Within PBEsol ΔSCF on r²SCAN+rVV10 geometries, a surface Ir atom (bonded to 9 Ir, and to Br of the adsorbate; 1.2 Å below the adsorbate-free surface's top heavy atom; one of 5 alike) beside reacted TiBr4 (split into Br3Ti (on Ir and O) and Br (on Ir)) on Ir(111), with a quarter layer of O in fcc hollows (2×2) (coverage 0.98 per nm²) (remark: its lab check passed, but had no case like this; other products may be lower) is found to have an Ir 4f7/2 binding energy (referenced to the Fermi level, calibrated to one measured line) of 60.50 eV and a ΔBE(Ir 4f7/2) vs. the substrate peak of -0.31 eV.